* the gas-phase oxidative addition Cu(acac) + H2O → CuH(acac)(OH), acac: acetylacetonate: transition-state theory with Eckart tunneling on ωB97M-V//ωB97X-D3(BJ) (remark: this method missed its lab check on rates; in ωB97M-V at 300 °C it's limited by the product's own Gibbs energy, so only an upper bound; a species has a lower, rearranged form; may be far slower at low pressure) log10 of the rate constant in cm³ molecule⁻¹ s⁻¹ (100 °C, high-pressure limit) -29.4, log10 of the rate constant in cm³ molecule⁻¹ s⁻¹ (200 °C, high-pressure limit) -26.0, log10 of the rate constant in cm³ molecule⁻¹ s⁻¹ (300 °C, high-pressure limit) -23.8, log10 of the rate constant in cm³ molecule⁻¹ s⁻¹ (400 °C, high-pressure limit) -22.2